C49 HfSi2 (Cmcm), (110) surface, 10.7 Å film by r²SCAN → work function φ 3.2 eV; vs measured: HfSi2 (Cmcm): work function 4.51 eV (298 K)
(110)-oriented L10 PtNi surface (P4/mmm, tetragonal), 5.7 Å thick by WC → work function φ 5.3 eV
AlCu (R-3m), (11-20) surface, 8.3 Å film by vdW-DF → work function φ 4.3 eV
Th (Fm-3m), (110) surface, 8.8 Å film by PBEsol → work function φ 3.0 eV; vs measured: Th (Fm-3m): work function 3.45 eV
MgHg2, (001) film, about 14 Å thick (on the ordered crystal's own axes) by vdW-DF-C09 → work function φ 3.4 eV
GeBiSbSe4, neutral Bi antisite on the Sb site in a sheet, supercell of 28 atoms by rev-vdW-DF2 (remark: doubtful) → work function φ 5.0 eV
(100)-oriented MoWTa surface (Fmm2, orthorhombic), 7.9 Å thick by r²SCAN → work function φ 4.1 eV
(010)-oriented SnPb2Hg surface (Cm, monoclinic), 3.4 Å thick by PBEsol → work function φ 4.1 eV
Pt2Mo-type VNi2 (Immm), (001) surface, 7.5 Å film by PBE → work function φ 4.5 eV
(111)-oriented L12 NiAu3 surface, 11.5 Å thick by PBEsol → work function φ 5.3 eV
(110)-oriented AlInPt surface (F-43m, cubic), 11.0 Å thick by PBE → work function φ 4.3 eV
TiSi, (100) surface slab, thickness of about 11 Å, with substitution of the outermost Ti by Zr by r²SCAN → work function φ 3.4 eV